When a thin (010)-oriented layer of Mg2BN2Br (thickness ~10 Å, P replacing the outermost B atoms) is calculated with DFT (PBEsol), the conduction band minimum below the vacuum level is 3.03 eV.
When a freestanding sheet of AsP [P3m1] (layer count 4) is calculated with DFT-LDA (remark: doubtful: the smearing may have much effect on the result), the conduction band minimum below the vacuum level is 5.21 eV.
We ran DFT (PBEsol) on the Cu2ZnSiS3Te(010) surface [Cm] (7.5 Å thick) and found that its conduction band minimum below the vacuum level is 3.80 eV.
We ran DFT (PBEsol) on the (010) surface of Tl2HfSe3 [P21/m] (7.9 Å film) and found that its conduction band minimum below the vacuum level is 3.60 eV.
We ran DFT-LDA on a (110) slab of rubidium sodium rhodium fluoride Rb2NaRhF6 [Fm-3m] (9.0 Å thick) and found that its conduction band minimum below the vacuum level is 3.65 eV.
We ran HSE06+D3(BJ) on a sheet of GaSF [R3m] (1 layer) (remark: doubtful) and found that its conduction band minimum below the vacuum level is 3.00 eV.
We ran DFT (PBEsol) on the Na3BrI2(110) surface [I4/mmm] (9.4 Å thick) and found that its conduction band minimum below the vacuum level is 2.19 eV.
We ran DFT-LDA on a sheet of PbZnTe2 [P3m1] (2 layers) (remark: doubtful) and found that its conduction band minimum below the vacuum level is 4.51 eV.
As measured, SnS (Pnma) has an electron affinity of 3.65 eV (single crystal, 300 K, XPS and IPES). We ran DFT (PBEsol) on the (001) surface of SnS [P4/nmm] (11.8 Å film) and found that its conduction band minimum below the vacuum level is 3.45 eV.
When a (100) slab of lutetium bismuth oxide LuBiO3 [Pnma] (6.1 Å thick) is calculated with DFT (PBEsol), the conduction band minimum below the vacuum level is 2.97 eV.
When the Rb2RuCl5Br(100) surface [I4mm] (14.1 Å thick) is calculated with HSE06 hybrid DFT, the conduction band minimum below the vacuum level is 5.53 eV.
We ran rVV10 on a freestanding sheet of ordered WS1.5Te0.5 [C2/m] (1L nanosheet) (remark: doubtful) and found that its conduction band minimum below the vacuum level is 4.43 eV.
When the (100) surface of Na2CrO4 [I-42m] (5.5 Å film) is calculated with optPBE-vdW, the conduction band minimum below the vacuum level is 3.35 eV.
When a freestanding sheet of CdClI [P2_1/m] (layer count 3) is calculated with HISS, the conduction band minimum below the vacuum level is 3.32 eV.
When a (100) slab of rubidium copper trichloride (RbCuCl3) [I4/mmm] (10.2 Å thick) is calculated with HISS, the conduction band minimum below the vacuum level is 6.47 eV.
When the ordered Mg0.4Zn0.6S0.4Te0.6(11-20) surface [R3m] (6.3 Å thick) is calculated with DFT (PBEsol), the conduction band minimum below the vacuum level is 3.56 eV.
We ran r2SCAN meta-GGA on the ordered ZnSe0.2Te0.8(010) surface [Cm] (8.5 Å thick) and found that its conduction band minimum below the vacuum level is 3.23 eV.
When a freestanding sheet of tungsten molybdenum vanadium selenide WMoVSe6 is calculated with DFT (PBEsol), the conduction band minimum below the vacuum level is 5.31 eV.
When a sheet of ScTeI [Pmmn] (3 layers) is calculated with r2SCAN+D3(BJ), the conduction band minimum below the vacuum level is 4.48 eV.
We ran DFT (PBEsol) on a (010) film of MgSiPAs (about 8 Å thick ({110} on the underlying tetragonal axes), with Bi for the outermost As) and found that its conduction band minimum below the vacuum level is 4.08 eV.
When Se incorporated on the Te sublattice (site 2 of 3) in a sheet of ordered MoS0.5Te1.5 (1 in every 18 substituted) is calculated with r2SCAN meta-GGA (remark: doubtful), the conduction band minimum below the vacuum level is 4.25 eV.
We ran HSE06+D3 on a sheet of CaBiBS4 [C2/m] (1 layer) and found that its conduction band minimum below the vacuum level is 3.45 eV.
We ran HSE06@PBE on a freestanding sheet of ordered Hf0.5Zr0.5S0.5Se1.5 [Cm] (layer count 2) and found that its conduction band minimum below the vacuum level is 4.80 eV.
We ran r2SCAN meta-GGA on a freestanding sheet of ordered WS1.4Se0.6 (remark: doubtful) and found that its conduction band minimum below the vacuum level is 3.80 eV.
When a freestanding sheet of ordered MoS1.5Te0.5 [Pmc2_1] (1L nanosheet) is calculated with sX-LDA (remark: doubtful), the conduction band minimum below the vacuum level is 4.82 eV.
When the ordered ZnSn0.5Ge0.5As2(100) surface [I-4] (14.4 Å thick) is calculated with HSEsol, the conduction band minimum below the vacuum level is 4.55 eV.
We ran DFT (PBEsol) on a (010) film of Cs2Se (about 10 Å thick, with K for the outermost Cs) and found that its conduction band minimum below the vacuum level is 1.48 eV.
We ran HSE06 hybrid DFT on a (100) slab of strontium cobalt nickel phosphide SrCoNiP2 [I-4m2] (3.8 Å thick) (remark: doubtful) and found that its conduction band minimum below the vacuum level is 4.47 eV.
We ran HSE06 hybrid DFT on a thin (100)-oriented layer of calcium magnesium antimonide CaMgSb2 (approximately 9 Å in thickness, {100}-oriented in the parent tetragonal frame, zinc in place of the outermost magnesium) and found that its conduction band minimum below the vacuum level is 3.88 eV.
When the Ag2SiSe3(100) surface [Cmc2_1] (12.0 Å thick) is calculated with DFT (PBEsol), the conduction band minimum below the vacuum level is 4.19 eV.
We ran r2SCAN meta-GGA on a (100) slab of cesium bromide CsBr2 [I4/mmm] (12.2 Å thick) and found that its conduction band minimum below the vacuum level is 4.00 eV.
We ran DFT (PBEsol) on the ordered Cd0.5Zn0.5S0.5Se0.5(010) surface [Pm] (14.1 Å thick) and found that its conduction band minimum below the vacuum level is 4.21 eV.